Calculated properties

When Cs2ZrF6 (Fm-3m) is calculated with r2SCAN meta-GGA, the calculated hydrostatic band-gap deformation potential (∂Eg/∂ ln V) is 0.17 eV, the band gap pressure coefficient is -11.3 meV per GPa and the calculated dE_g^dir/d ln V is 0.17 eV.
We ran r2SCAN meta-GGA on WTeO6 (R-3) and found that its calculated hydrostatic band-gap deformation potential (∂Eg/∂ ln V) is -3.77 eV and its band gap pressure coefficient is 53.3 meV per GPa.
When LuN2Nb (P6_3/mmc, hexagonal) is calculated with r²SCAN+rVV10, the calculated hydrostatic band-gap deformation potential (∂Eg/∂ ln V) is 2.92 eV, the band gap pressure coefficient is -11.0 meV per GPa and the calculated dE_g^dir/d ln V is 1.29 eV.